We ran DD-PBE0 on HSE06 geometries on Mn on Ti's site in rutile TiO2 in P42/mnm (charge -2, spin 5/2, about D2h symmetry) and found that its net spin on all the Mn atoms is 4.42 electrons, its net spin on all the O atoms is 0.22 electrons and its net spin on all the Ti atoms is 0.36 electrons.